clean TiN(100) surface, reaction [C2H4S2]H* + MoO2Cl2 → [C2H4S2]MoO2Cl* + HCl at a full inhibitor layer of 1,2-ethanedithiol (bound by ethanedithiol → C2H5S2* + ½ H2; 3.4 per nm²), surface cell area 1.78 nm², p = 10 Pa by transition-state theory on optB88-vdW//r²SCAN+rVV10 (remark: not checked against measurements; a higher saddle may lie on the way; an unconfirmed saddle; the reference layer relaxed to a lower form; with estimated vibrations) => log10 of the net rate per site in s⁻¹ at 250 °C, ignoring competing reactions 2.2, log10 of the net rate per site in s⁻¹ at 400 °C, ignoring competing reactions 4.0, log10 of the net rate per site in s⁻¹ at 550 °C, ignoring competing reactions 3.7
dried amorphous SiO2, with strained, exposed Si and 1.4 free OH per nm², reaction Ru(EtCp)2 → RuC14H17* + H* (Ru(EtCp)2 = bis(ethylcyclopentadienyl)ruthenium) at a full inhibitor layer of (dimethylamino)trimethylsilane (bound by SiMe3(NMe2) → SiC3H9* + C2H6N*; 0.7 per nm²), 1.45 nm² cell, gas at 10 Pa by transition-state theory on rev-vdW-DF2//r²SCAN+rVV10 (remark: not checked against measurements; an unconfirmed saddle; one patch of a glass that a learned potential made; the product can fall back, so it assumes a further step that takes 1 s; the slab has a lower form; with estimated vibrations) => log10 of the net rate per site in s⁻¹ at 150 °C, ignoring competing reactions -17.0, log10 of the net rate per site in s⁻¹ at 250 °C, ignoring competing reactions -16.8, log10 of the net rate per site in s⁻¹ at 350 °C, ignoring competing reactions -16.7
amorphous WO3 with 4.1 OH/nm² (model of the native oxide on W), reaction C5H13O2Si* + H* → C3H8 + C2H6O2Si* at a full inhibitor layer of trimethoxy(propyl)silane (bound by Si(nPr)(OMe)3 + H* → SiC5H13O2* + CH4O; 2.0 per nm²), 1.46 nm² of surface per supercell by transition-state theory on rev-vdW-DF2//r²SCAN+rVV10 (remark: r2SCAN+rVV10 missed its lab check on layers' densities and losses; a higher saddle may lie on the way; a lower path may exist; a structure isn't fully relaxed; one patch of a glass that a learned potential made; with estimated vibrations) => log10 of the net rate per site in s⁻¹ at 150 °C, ignoring competing reactions -10.8, log10 of the net rate per site in s⁻¹ at 250 °C, ignoring competing reactions -6.4, log10 of the net rate per site in s⁻¹ at 350 °C, ignoring competing reactions -3.4, log10 of the net rate per site in s⁻¹ at 450 °C, ignoring competing reactions -1.2
amorphous HfO2 with 6.7 OH per nm², reaction C4H11O3Si* + H2O → Si(nBu)(OH)3 + OH* at a full inhibitor layer of butyltrihydroxysilane (bound by Si(nBu)(OH)3 + OH* → SiC4H11O3* + H2O; 4.2 per nm²), 1.19 nm² cell, gas at 10 Pa by transition-state theory on ωB97M-V//r²SCAN+rVV10 (remark: r2SCAN+rVV10 missed its lab check on layers' densities and losses; a higher saddle may lie on the way; a lower path may exist; one patch of a glass that a learned potential made; the loss may only thin the layer; the reference surface relaxed to a lower form) => log10 of the net rate per site in s⁻¹ at 150 °C, ignoring competing reactions -7.0, log10 of the net rate per site in s⁻¹ at 250 °C, ignoring competing reactions -3.8, log10 of the net rate per site in s⁻¹ at 350 °C, ignoring competing reactions -2.1, log10 of the net rate per site in s⁻¹ at 450 °C, ignoring competing reactions -1.6
amorphous MoO3 slab with a surface OH density of 4.1 per nm², modeling the native oxide on molybdenum, reaction [C2H5O]* + HfCl4 → Cl* + [C2H5O]HfCl3 at a full inhibitor layer of ethanol (bound by EtOH + OH* → C2H5O* + H2O; 3.4 per nm²), less one molecule per cell,, surface cell area 1.46 nm², p = 10 Pa by transition-state theory on ωB97M-V//r²SCAN+rVV10 (remark: not checked against measurements; in the adsorbed product the ligand only bridges to the surface; no saddle was found; one patch of a glass that a learned potential made; other bonds change too; the product can fall back, so it assumes a further step that takes 1 s; the products lie above the transition state; with estimated vibrations) => log10 of the net rate per site in s⁻¹ at 150 °C, ignoring competing reactions 4.2, log10 of the net rate per site in s⁻¹ at 250 °C, ignoring competing reactions 4.0, log10 of the net rate per site in s⁻¹ at 350 °C, ignoring competing reactions 4.0
bare Ru(0001), reaction [C6H6N]* + Hf(MeCp)2Me2 → Me* + [C6H6N]Hf(MeCp)2Me* (Hf(MeCp)2Me2 = dimethylbis(methylcyclopentadienyl)hafnium) at a full inhibitor layer of aniline (bound by aniline → C6H6N* + ½ H2; 1.9 per nm²), 1.57 nm² cell, gas at 10 Pa by transition-state theory on optB88-vdW//r²SCAN+rVV10 (remark: not checked against measurements; an unconfirmed saddle; the product can fall back, so it assumes a further step that takes 1 s; with estimated vibrations) => log10 of the net rate per site in s⁻¹ at 150 °C, ignoring competing reactions 3.9, log10 of the net rate per site in s⁻¹ at 250 °C, ignoring competing reactions 0.6, log10 of the net rate per site in s⁻¹ at 350 °C, ignoring competing reactions -1.9
W (110), bare, reaction LaCp3 → C15H14La* + H* (by C-H scission; LaCp3 = tris(cyclopentadienyl)lanthanum) at a full inhibitor layer of butanethiol (bound by BuSH → C4H9S* + ½ H2; 6.1 per nm²), surface cell area 1.48 nm², p = 10 Pa by transition-state theory on r²SCAN+rVV10 (remark: not checked against measurements; from a constrained structure, not a true saddle; the final products' energy is unknown; the inhibitors move aside, over an unknown barrier; with estimated vibrations) => log10 of the net rate per site in s⁻¹ at 150 °C, ignoring competing reactions -80.7, log10 of the net rate per site in s⁻¹ at 250 °C, ignoring competing reactions -65.8, log10 of the net rate per site in s⁻¹ at 350 °C, ignoring competing reactions -55.7
adsorbate-free (010) face of NiSi (Miller indices referred to the Pnma cell with b shortest), reaction MoO2Cl2 → MoOCl2* + O* at a full inhibitor layer of (dimethylamino)trimethylsilane (bound by SiMe3(NMe2) → SiC5H14N* + ½ H2; 0.9 per nm²), surface cell area 1.13 nm², p = 10 Pa by transition-state theory on r²SCAN+rVV10 (remark: not checked against measurements; from a constrained structure, not a true saddle; the product can fall back, so it assumes a further step that takes 1 s; the slab has a lower form; with estimated vibrations) => log10 of the net rate per site in s⁻¹ at 250 °C, ignoring competing reactions 2.4, log10 of the net rate per site in s⁻¹ at 400 °C, ignoring competing reactions 1.8, log10 of the net rate per site in s⁻¹ at 550 °C, ignoring competing reactions 1.5
Si0.5Ge0.5(100) with OH on the Si end and H on the Ge end of each dimer, placed on alternate sides of the row, reaction Ge-H* + Ru(EtCp)2 → Ge-Ru(EtCp)* + EtCpH (Ru(EtCp)2 = bis(ethylcyclopentadienyl)ruthenium) at a full inhibitor layer of (dimethylamino)trimethylsilane (bound by SiMe3(NMe2) + H* → SiC3H9* + C2H7N; 3.3 per nm²), less one molecule per cell,, surface cell area 1.22 nm², p = 10 Pa by transition-state theory on HSE06-D3(BJ)//r²SCAN+rVV10 (remark: not checked against measurements; a higher saddle may lie on the way; from a constrained structure, not a true saddle; one random arrangement of the alloy; the separated products may be too high; with estimated vibrations) => log10 of the net rate per site in s⁻¹ at 150 °C, ignoring competing reactions -35.0, log10 of the net rate per site in s⁻¹ at 250 °C, ignoring competing reactions -28.5, log10 of the net rate per site in s⁻¹ at 350 °C, ignoring competing reactions -24.0
amorphous Ta2O5 with 4.7 OH per nm², reaction O-H* + MoCl5 → O-MoCl4* + HCl at a full inhibitor layer of butanethiol (bound by BuSH + OH* → C4H9S* + H2O; 3.1 per nm²), 1.27 nm² cell, gas at 10 Pa by transition-state theory on optB88-vdW//r²SCAN+rVV10 (remark: not checked against measurements; from a constrained structure, not a true saddle; one patch of a glass that a learned potential made; other bonds change too; the reference layer relaxed to a lower form; the slab has a lower form; with estimated vibrations) => log10 of the net rate per site in s⁻¹ at 250 °C, ignoring competing reactions 0.4
(110) face of molybdenum with a half monolayer of atomic oxygen adsorbed in threefold hollow positions (2×1 periodicity), reaction C4H9S* → C4H8 + S* + H* at a full inhibitor layer of butanethiol (bound by BuSH → C4H9S* + ½ H2; 5.0 per nm²), 1.82 nm² of surface per supercell by transition-state theory on optB88-vdW//r²SCAN+rVV10 (remark: r2SCAN+rVV10 missed its lab check on layers' densities and losses; the loss may only thin the layer; with estimated vibrations) => log10 of the net rate per site in s⁻¹ at 150 °C, ignoring competing reactions -2.0, log10 of the net rate per site in s⁻¹ at 250 °C, ignoring competing reactions 0.8, log10 of the net rate per site in s⁻¹ at 350 °C, ignoring competing reactions 2.8, log10 of the net rate per site in s⁻¹ at 450 °C, ignoring competing reactions 4.2
bare (001) face of TiSi2 in the C54 structure (Strukturbericht notation), reaction C4H7O* + H2O → butanal + OH* at a full inhibitor layer of butanal (bound by butanal → C4H7O* + H*; 3.8 per nm²), surface cell area 1.57 nm², p = 10 Pa by transition-state theory on optB88-vdW//r²SCAN+rVV10 (remark: r2SCAN+rVV10 missed its lab check on layers' densities and losses; the loss may only thin the layer; the saddle covers only part of the step; the slab has a lower form) => log10 of the net rate per site in s⁻¹ at 150 °C, ignoring competing reactions -3.9, log10 of the net rate per site in s⁻¹ at 250 °C, ignoring competing reactions 0.3, log10 of the net rate per site in s⁻¹ at 350 °C, ignoring competing reactions 3.0, log10 of the net rate per site in s⁻¹ at 450 °C, ignoring competing reactions 3.9
hydrogen-terminated silicon (110) surface with one H atom on each topmost Si, reaction Si3H8 → SiH(SiH3)2* + H* (opening one of the surface's Si-Si bonds), surface cell area 1.25 nm², p = 10 Pa by transition-state theory on rev-vdW-DF2//r²SCAN+rVV10 (remark: this method missed its lab check on sticking probabilities; the product can fall back, so it assumes a further step that takes 1 s; with estimated vibrations) => log10 of the net rate per site in s⁻¹ at 150 °C, ignoring competing reactions -24.7, log10 of the net rate per site in s⁻¹ at 250 °C, ignoring competing reactions -20.3, log10 of the net rate per site in s⁻¹ at 350 °C, ignoring competing reactions -19.0, log10 of the net rate per site in s⁻¹ at 450 °C, ignoring competing reactions -18.2
Co (0001), bare, reaction [C4H7O]* + Ru(tmm)(CO)3 → [C4H7O]Ru(tmm)(CO)2* + CO (Ru(tmm)(CO)3 = tricarbonyl(trimethylenemethane)ruthenium) at a full inhibitor layer of butanal (bound by butanal → C4H7O* + ½ H2; 6.1 per nm²), surface cell area 1.47 nm², p = 10 Pa by transition-state theory on optB88-vdW//r²SCAN+rVV10 (remark: not checked against measurements; from a constrained structure, not a true saddle; the final products' energy is unknown; with estimated vibrations) => log10 of the net rate per site in s⁻¹ at 150 °C, ignoring competing reactions -69.4, log10 of the net rate per site in s⁻¹ at 250 °C, ignoring competing reactions -56.4, log10 of the net rate per site in s⁻¹ at 350 °C, ignoring competing reactions -47.5
disordered RuO2 layer on Ru(0001), with 3.8 OH per nm² (a model of ruthenium's native oxide), carrying the product of O-H* + MoO2Br2 → O-MoO2Br* + HBr, reaction MoO2Br* + H2 → MoHOBr(OH)*, surface cell area 1.57 nm², p = 10 Pa by transition-state theory on optB88-vdW//r²SCAN+rVV10 (remark: not checked against measurements; its electronic state is in doubt; one patch of a glass that a learned potential made; the product can fall back, so it assumes a further step that takes 1 s; with estimated vibrations) => log10 of the net rate per site in s⁻¹ at 150 °C, ignoring competing reactions -16.2, log10 of the net rate per site in s⁻¹ at 250 °C, ignoring competing reactions -15.4, log10 of the net rate per site in s⁻¹ at 350 °C, ignoring competing reactions -14.8, log10 of the net rate per site in s⁻¹ at 450 °C, ignoring competing reactions -14.4
bare Cu(111), reaction Hf(OiPr)4 → C12H27HfO4* + H* (by C-H scission; Hf(OiPr)4 = tetraisopropoxohafnium) at a full inhibitor layer of aniline (bound by aniline → C6H6N* + ½ H2; 5.4 per nm²), less one molecule per cell,, 1.48 nm² cell, gas at 10 Pa by transition-state theory on r²SCAN+rVV10 (remark: not checked against measurements; assumes that the H is carried off; with estimated vibrations) => log10 of the net rate per site in s⁻¹ at 150 °C, ignoring competing reactions -10.8, log10 of the net rate per site in s⁻¹ at 250 °C, ignoring competing reactions -9.5, log10 of the net rate per site in s⁻¹ at 350 °C, ignoring competing reactions -8.5
wurtzite-structure (B4) CoO(0001) with 5.7 bridging OH per nm², standing in for the native oxide of cobalt, reaction Ru(tmm)(CO)3 → C7H5O3Ru* + H* (by C-H scission, and then H2O leaves to the gas; Ru(tmm)(CO)3 = tricarbonyl(trimethylenemethane)ruthenium) at a full inhibitor layer of butylphosphonic acid (bound by BuPO3H2 → PC4H10O3* + H*; 2.8 per nm²), surface cell area 1.40 nm², p = 10 Pa by transition-state theory on HSE06-D3(BJ)//r²SCAN+rVV10 (remark: not checked against measurements; from a constrained structure, not a true saddle; the highest top is that of the by-product's leaving; with estimated vibrations) => log10 of the net rate per site in s⁻¹ at 150 °C, ignoring competing reactions -36.1, log10 of the net rate per site in s⁻¹ at 250 °C, ignoring competing reactions -29.3, log10 of the net rate per site in s⁻¹ at 350 °C, ignoring competing reactions -24.7
a-Al2O3 surface covered with fluorine at 7.2 atoms/nm², reaction MoCl5 → MoCl4* + Cl*, surface cell area 1.11 nm², p = 10 Pa by transition-state theory on r²SCAN+rVV10 (remark: this method missed its lab check on sticking probabilities; includes a rearrangement of the surface; one patch of a glass that a learned potential made; the adsorbed molecule has a nearly broken bond; the product can fall back, so it assumes a further step that takes 1 s; the saddle may be that of another motion; the slab has a lower form; with estimated vibrations) => log10 of the net rate per site in s⁻¹ at 150 °C, ignoring competing reactions -5.3, log10 of the net rate per site in s⁻¹ at 250 °C, ignoring competing reactions -4.5, log10 of the net rate per site in s⁻¹ at 350 °C, ignoring competing reactions -5.5, log10 of the net rate per site in s⁻¹ at 450 °C, ignoring competing reactions -6.7
W-terminated WC(0001), bare, reaction [C4H12NSi]* + Hf(NMe2)4 → NMe2* + [C4H12NSi]Hf(NMe2)3* (Hf(NMe2)4 = tetrakis(dimethylamido)hafnium) at a full inhibitor layer of (dimethylamino)trimethylsilane (bound by SiMe3(NMe2) → SiC4H12N* + CH3*; 1.1 per nm²), surface cell area 0.88 nm², p = 10 Pa by transition-state theory on rev-vdW-DF2//r²SCAN+rVV10 (remark: not checked against measurements; from a constrained structure, not a true saddle; the final products' energy is unknown; with estimated vibrations) => log10 of the net rate per site in s⁻¹ at 150 °C, ignoring competing reactions -36.6, log10 of the net rate per site in s⁻¹ at 250 °C, ignoring competing reactions -31.0, log10 of the net rate per site in s⁻¹ at 350 °C, ignoring competing reactions -27.1
bare Pt(111), reaction Ru(acac)2(CO)2 → Ru(acac)(CO)2* + acac* (Ru(acac)2(CO)2 = bis(acetylacetonato)dicarbonylruthenium), 1.67 nm² cell, gas at 10 Pa by transition-state theory on r²SCAN+rVV10 (remark: this method missed its lab check on sticking probabilities; a higher saddle may lie on the way; its electronic state is in doubt; the adsorbed molecule has a nearly broken bond; the product can fall back, so it assumes a further step that takes 1 s; the saddle may be that of another motion; with estimated vibrations) => log10 of the net rate per site in s⁻¹ at 150 °C, ignoring competing reactions 0.5, log10 of the net rate per site in s⁻¹ at 250 °C, ignoring competing reactions 0.2, log10 of the net rate per site in s⁻¹ at 350 °C, ignoring competing reactions 0.1, log10 of the net rate per site in s⁻¹ at 450 °C, ignoring competing reactions 0.0